First-principles data

Calculations on the reaction Hf(NMe2)4 → HfC8H24N4(H)* (in which the surface's O-H bond parts, with what it took from the surface in brackets; Hf(NMe2)4 = tetrakis(dimethylamido)hafnium) at a full inhibitor layer of (diethylamino)trimethylsilane (bound by SiMe3(NEt2) + H* → SiC3H9* + C4H11N; 2.5 per nm²) on a-HfO2 (6.7 OH/nm²) (lateral cell area: 1.19 nm²) with optB88-vdW//r²SCAN+rVV10 (remark: not checked against measurements; one patch of a glass that a learned potential made) yield an apparent barrier (transition state vs. separated reactants) of -0.76 eV, a barrier height measured from the adsorbed state of 0.39 eV and a change in transition-state energy due to the inhibitor (inhibited − uninhibited, most favorable site on each) of 1.52 eV.
Calculations on the reaction WCl5 → WCl4* + Cl* at a full inhibitor layer of bis(dimethylamino)dimethylsilane (bound by SiMe2(NMe2)2 → SiC4H12N* + C2H6N*; 1.1 per nm²), less one molecule per cell, on bare TiN(100) slab (lateral cell area: 1.78 nm²) with optB88-vdW//r²SCAN+rVV10 (remark: not checked against measurements; its electronic state is in doubt) yield an apparent barrier (transition state vs. separated reactants) of -4.77 eV, a barrier height measured from the adsorbed state of 0.85 eV, a change in transition-state energy due to the inhibitor (inhibited − uninhibited, most favorable site on each) of -0.30 eV and a reaction energy before product desorption, relative to the separated reactants of -5.68 eV.